CH$_3$F$_2$NOS [#2], ε$_{biax}$ = -2% in the (100) plane by rVV10 → theoretical energy band gap 4.38 eV
ScZn$_3$AlO$_6$ [#160], pressurized to 3 GPa by DFT (LDA) → effective mass of electrons 0.34 m₀
V2ReS3Se3 [Cm], in the Mo2ReS3Se3 lattice by r²SCAN+D3(BJ) (remark: doubtful: the gap is so narrow that the bands may be crossed or inverted) → theoretical energy band gap 0.07 eV
Ca2Pd6B [Fm-3m] by DFT-HSE06 → theoretical energy band gap 0.00 eV
Ti$_3$NbAl$_2$N$_2$ [#156] by MS1 → density of states within about 0.2 eV of the Fermi energy 0.438 states/eV per atom
ScCoC$_2$ [#38] by WC (remark: doubtful) → mean magnitude of the group velocity on the Fermi surface 2.420 10⁵ m/s
ScAl$_2$Ga$_2$N$_5$ [#119], ε$_{biax}$ = +1% in the (001) plane by DFT-HSE06 → lattice parameter along the a axis 3.224 angstrom, unit cell dimension c 22.41 angstrom, theoretical density 4.399 g/cm^3, average distance from each atom to its closest neighbor 1.943 angstrom, shortest Sc nearest-neighbour distance 2.072 angstrom, maximum first-shell bond length around scandium 2.072 angstrom
ZrTa$_6$C$_7$ [#12], ε$_{biax}$ = +1% in the (001) plane by DFT-PBEsol → cell volume per atom 11.3 Å³ per atom
TaMnPt$_6$ [#123] by DFT-PBEsol → single-crystal elastic constant C11 434.9 GPa, single-crystal elastic constant C12 149.0 GPa, single-crystal elastic constant C13 212.5 GPa, single-crystal elastic constant C33 384.8 GPa, single-crystal elastic constant C44 148.5 GPa, ν (Hill average) 0.312
Rb$_3$ScF$_6$ [#225] by HSE06+BSE → binding energy of the lowest zero-momentum exciton 2.384 eV, lowest optically allowed excitonic transition energy 6.085 eV, photon energy at which the absorption coefficient reaches 10 μm⁻¹ 6.551 eV, power reflection coefficient at 589 nm 3.971 %, real part of the complex refractive index at 589 nm 1.498
InGaPSb [#160] by SevenNet-l3i5+D3(BJ) (machine-learned potential) → cell volume per atom 27.0 Å³ per atom
HgZrF$_6$ [#163] by SevenNet-l3i5 (machine-learned potential) → lowest ω$_{opt}$(Γ) (< 0 if imaginary) 44.19 cm-1
Ti3PdPt2Si3 [P3m1] by DFT-r2SCAN → theoretical density 7.766 g/cm^3, average distance from each atom to its closest neighbor 2.514 angstrom, lattice parameter along the a axis 4.073 angstrom, unit cell dimension c 10.78 angstrom, average distance from the Pd site to its 8 nearest neighbors 2.609 angstrom
C40 TaSi$_2$, -1% uniaxial strain parallel to [11-20] by AM05 → density of states within about 0.2 eV of the Fermi energy 0.374 states/eV per atom, E$_{strain}$ 1.750 meV per atom, σ (uniaxial, tension positive) -3.840 GPa
Mg$_2$HfAl [#123] by MS2 → theoretical energy band gap 0.00 eV
Ag$_3$VSe$_4$ [#46] by DFT-PBEsol → density of states within about 0.4 eV of the Fermi energy 0.454 states/eV per atom, spin polarisation near the Fermi level 26.62 %, max. atomic spin moment m$_s$ 0.559 μB, total energy with respect to the P-43m-ordered phase 139.7 meV per atom
MgHg$_3$Se$_3$Te [#156], ε$_{biax}$ = +1.5% in the (11-20) plane by DFT-PBEsol → E$_{strain}$ 2.472 meV per atom, average in-plane stress (σ$_{xx}$ + σ$_{yy}$)/2 (tensile > 0) 0.944 GPa
Lu$_2$ScAlO$_6$ [#12], -3% uniaxial strain parallel to [010] by DFT-PBEsol → effective mass of electrons 0.58 m₀
Ti$_2$CdI$_4$ [#12], ε$_{biax}$ = +1.6% in the (001) plane by DFT-PBEsol → E$_{strain}$ 1.337 meV per atom, average in-plane stress (σ$_{xx}$ + σ$_{yy}$)/2 (tensile > 0) 0.622 GPa
Zr4RuN4 [I4/m] by DFT-r2SCAN → density of states within about 0.2 eV of the Fermi energy 0.439 states/eV per atom
kesterite Cu$_2$ZnSiS$_4$ [#82] by PET-MAD-S 1.6 (machine-learned potential) → B$_0$ 80 GPa
WCo$_7$ [#225] by PBEsol+DMFT → largest long-lived d-shell local moment in the paramagnetic state 0.894 μB, max. instantaneous d moment 1.671 μB, mass enhancement m*/m 1.903
CaSn$_2$S$_3$ [#164] by BEEF-vdW → median optical excitation energy 3.482 eV
CO$_2$ [#136], pressurized to 1 GPa by DD-r²SCANH → theoretical minimum direct band gap 12.31 eV